SnSiO4 (P21, monoclinic), -1.5% [001] uniaxial strain / PBEsol / longest distance from O to its first shell of neighbours: 1.643 Å
SiCO4 (C2, monoclinic), 5 GPa / PBEsol / longest distance from O to its first shell of neighbours: 1.613 Å / change in volume: -14.29 %
SnGeO4 (Cmmm, orthorhombic), -1% biaxial strain parallel to (001) / PBE / longest distance from O to its first shell of neighbours: 2.084 Å / strain normal to the (001) plane: 0.703 %
SnGe2O6 (C2, monoclinic), +1.2% biaxial strain parallel to (001) / r2SCAN / longest distance from O to its first shell of neighbours: 1.948 Å
MgZnO2 (Cm, monoclinic), +1% biaxial strain parallel to (010) / PBEsol / longest distance from O to its first shell of neighbours: 1.998 Å / strain normal to the (010) plane: -1.028 %
MgCdSn2O6 (Cm), -2% uniaxial strain along [100] / PBE / longest distance from O to its first shell of neighbours: 2.246 Å / mean transverse strain: 0.639 %
Ge4N4OS (Cm), -1% uniaxial strain along [010] / LDA / longest distance from O to its first shell of neighbours: 1.754 Å / mean transverse strain: 0.207 %
NaSrTa2O6 (Cmmm), -2% biaxial strain in the (001) plane / LDA / longest distance from O to its first shell of neighbours: 2.013 Å / strain normal to the (001) plane: 1.015 %
TiSiO4 (P2/c, monoclinic), 8 GPa / PBEsol / longest distance from O to its first shell of neighbours: 1.922 Å / change in volume: -3.717 %
columbite TiO2, -1% biaxial strain parallel to (100) / LDA / longest distance from O to its first shell of neighbours: 2.052 Å / strain normal to the (100) plane: 1.145 %
HfO2 (Pca21), -1.5% biaxial strain in the (001) plane / PBE / longest distance from O to its first shell of neighbours: 2.222 Å / strain normal to the (001) plane: 0.913 %
CsLuC2O6 (C2/c, monoclinic), 5 GPa / PBEsol / longest distance from O to its first shell of neighbours: 1.311 Å / change in volume: -15.62 %
AgCuO (Cmcm, orthorhombic), -3% biaxial strain parallel to (100) / PBEsol / longest distance from O to its first shell of neighbours: 1.815 Å / strain normal to the (100) plane: 3.388 %
TiSi2O6 (C222), -0.75% biaxial strain in the (100) plane / PBEsol / longest distance from O to its first shell of neighbours: 1.799 Å / strain normal to the (100) plane: 0.778 %
WMoO6 (P21, monoclinic), sheared by +3.38% between the [100] and [010] axes / PBEsol (remark: doubtful) / longest distance from O to its first shell of neighbours: 1.913 Å
LiLa2TaO6 (P21/c), +2% biaxial strain in the (001) plane / PBEsol / longest distance from O to its first shell of neighbours: 2.457 Å / strain normal to the (001) plane: -1.786 %
Sr2HfTiO6 (Amm2, orthorhombic), -2.4% biaxial strain parallel to (001) / PBEsol / longest distance from O to its first shell of neighbours: 2.045 Å / strain normal to the (001) plane: 1.973 %
TiGe3O8 (C2/m), +2% biaxial strain in the (010) plane / r2SCAN / longest distance from O to its first shell of neighbours: 2.020 Å / strain normal to the (010) plane: -1.192 %
HfNbTi2O8 (Cm, monoclinic), -0.75% biaxial strain parallel to (001) / PBEsol / longest distance from O to its first shell of neighbours: 2.312 Å / strain normal to the (001) plane: 0.561 %
SiO2 (Pna21, orthorhombic), +2.4% [010] uniaxial strain / PBEsol / longest distance from O to its first shell of neighbours: 1.620 Å / mean transverse strain: 0.183 %
ScNbO4 (Cmmm, orthorhombic), +3% [010] uniaxial strain / PBE / longest distance from O to its first shell of neighbours: 2.255 Å / mean transverse strain: -0.321 %
CrPtO2 (C2/m, monoclinic), -1% biaxial strain parallel to (010) / PBEsol / longest distance from O to its first shell of neighbours: 1.986 Å / strain normal to the (010) plane: 1.029 %
Ba3Ti2SnO9 (Cmmm, orthorhombic) / r2SCAN / longest distance from O to its first shell of neighbours: 2.082 Å
WGePbO6 (P2, monoclinic), 1 GPa / PBEsol / longest distance from O to its first shell of neighbours: 1.830 Å / change in volume: -10.52 %
HfZrO4 (Cmmm, orthorhombic), -1.6% [001] uniaxial strain / PBEsol / longest distance from O to its first shell of neighbours: 2.105 Å / mean transverse strain: 0.537 %
GeSi3O8 (Immm) / PBEsol / longest distance from O to its first shell of neighbours: 1.884 Å
Li3Cu4NbO8 (C2/m, monoclinic), -2.4% [001] uniaxial strain / PBEsol / longest distance from O to its first shell of neighbours: 2.147 Å / mean transverse strain: 0.810 %
ZnMn2O4 (Imma, orthorhombic), +0.5% biaxial strain parallel to (001) / PBE / longest distance from O to its first shell of neighbours: 2.196 Å
In2GaAlO6 (Cm), +0.75% uniaxial strain along [010] / LDA / longest distance from O to its first shell of neighbours: 2.170 Å / mean transverse strain: -0.114 %
Li4RuIrO6 (C2, monoclinic), +0.8% biaxial strain parallel to (010) / PBE / longest distance from O to its first shell of neighbours: 2.217 Å / strain normal to the (010) plane: -0.518 %
Sr2PdO3 (Immm, orthorhombic), -0.75% biaxial strain parallel to (100) / PBE / longest distance from O to its first shell of neighbours: 2.058 Å / strain normal to the (100) plane: 0.498 %
Ta3SbO10 (Pm), +1.6% uniaxial strain along [100] / PBEsol / longest distance from O to its first shell of neighbours: 2.036 Å